Computed values

According to HSE06, neutral antisite palladium on the selenium sublattice in a sheet of PdSeO₃ (40-site supercell) (remark: doubtful) has a conduction band minimum below the vacuum level of 4.67 eV. At the r2SCAN+D3(BJ)-ATM level, a two-dimensional crystal of triclinic AsNbO₄ (space group P-1, #2) (2 layers thick) shows a conduction band minimum below the vacuum level of 3.44 eV. According to PBEsol, monoclinic NaAgF₂ (100) (space group C2/m, #12) (13.6 Å slab) has a conduction band minimum below the vacuum level of 3.84 eV. At the PBEsol level, the (11-20) surface of RbLi2BiCl6 (space group R-3) (13.1 Å film) (remark: doubtful: the cells may differ in a second way, such as a distortion that only some of them made, so their differences needn't come from the stated change) shows a conduction band minimum below the vacuum level of 3.61 eV.